Computed values

We ran PBEsol on ordered NaBr$_{0.25}$Cl$_{0.75}$ (space group Pm$\bar{3}$m) (biaxially strained by +4.5% in the (001) plane) and found that its calculated density is 2.345 g/cm3, its average distance from each atom to its closest neighbor is 2.793 angstrom, its minimum distance from Br to its nearest neighbors is 2.793 angstrom, its longest Br–X distance (X = first-shell neighbor) is 2.969 angstrom and its ε$_{zz}$ (z normal to the (001) plane) is -1.694 %.